Simulation summary

wurtzite AlN, Mg–vacancy complex (Mg_Al–V_Al), charge 0, spin 1, about Cs symmetry, nucleus: N with 3 Al at 1.89 to 1.90 Å, with the most spin by DD-PBE0 on HSE06 geometries (remark: the ground state is unsure; may be spin-contaminated) => ¹⁴N isotropic hyperfine coupling constant 12.7 MHz, ¹⁴N anisotropic hyperfine constant b (A∥ = a + 2b) 18.9 MHz, quadrupolar coupling constant CQ for nitrogen-14 5.75 MHz, ∫(ρ↑ − ρ↓) dV over the atom's Voronoi cell 0.854 electrons
hexagonal GaN, Mn–vacancy complex (Mn_Ga–V_N), charge -1, spin 2, about C1 symmetry, nucleus: N with 4 Ga at 1.94 to 1.95 Å, 4.31 Å from the atom with the most spin by r2SCAN on HSE06 geometries (remark: may be spin-contaminated; in a test radical the isotropic part was over 25% off the all-electron value) => ¹⁴N isotropic hyperfine coupling constant -3.22 MHz, ¹⁴N anisotropic hyperfine constant b (A∥ = a + 2b) -0.24 MHz
BN [F-43m], Si–Si complex (Si_B–Si_B), charge +1, spin 1/2, about C2v symmetry, nucleus: N with 4 B at 1.57 to 1.58 Å, 2.93 Å from the atom with the most spin by DFT-HSE06 => ¹⁴N isotropic hyperfine coupling constant 8.55 MHz, ¹⁴N anisotropic hyperfine constant b (A∥ = a + 2b) 0.76 MHz, quadrupolar coupling constant CQ for nitrogen-14 0.43 MHz, EFG asymmetry (Vxx − Vyy)/Vzz 0.05, ∫(ρ↑ − ρ↓) dV over the atom's Voronoi cell 0.018 electrons, integrated s spin density inside the atomic PAW sphere 0.003 electrons
Si2N2O [Cmc21], C on N's site next to N on O's site, charge -1, spin 1/2, about C1 symmetry, nucleus: N with 3 Si at 1.72 to 1.73 Å, 2.87 Å from the atom with the most spin by DD-PBE0 on HSE06 geometries => ¹⁴N isotropic hyperfine coupling constant 5.93 MHz, ¹⁴N anisotropic hyperfine constant b (A∥ = a + 2b) 1.11 MHz, quadrupolar coupling constant CQ for nitrogen-14 -2.26 MHz, ∫(ρ↑ − ρ↓) dV over the atom's Voronoi cell 0.020 electrons
β-Si3N4 [P63/m], Re on Si's site, charge +1, spin 1, about Cs symmetry, nucleus: N with 2 Si at 1.76 Å and 1 Re at 1.94 Å, 1.94 Å from the atom with the most spin by DFT-HSE06 => ¹⁴N isotropic hyperfine coupling constant -2.19 MHz, ¹⁴N anisotropic hyperfine constant b (A∥ = a + 2b) 2.39 MHz, quadrupolar coupling constant CQ for nitrogen-14 -1.67 MHz, EFG asymmetry (Vxx − Vyy)/Vzz 0.44, ∫(ρ↑ − ρ↓) dV over the atom's Voronoi cell 0.135 electrons, p-orbital spin population in the atom's PAW sphere 0.062 electrons